crystal; space group; theory; result
Zr₄SiCN₄; R3m, no. 160; r2SCAN; bulk modulus B 248 GPa
chalcopyrite ZnSiAs2; I-42d; DD-RSH-CAM with spin-orbit coupling; calculated smallest vertical gap relative to the band gap Eg, both from DD-RSH-CAM 0.00 eV
NaSr6O6F; R-3; r2SCAN; bulk modulus B 80 GPa
BaSr₂VO₅; I4/mcm, no. 140; r2SCAN; "crystallographic density Dx 5.24 g/cm³; energy relative to competing phases 17 meV/atom; cohesive energy Ec 5.72 eV per atom"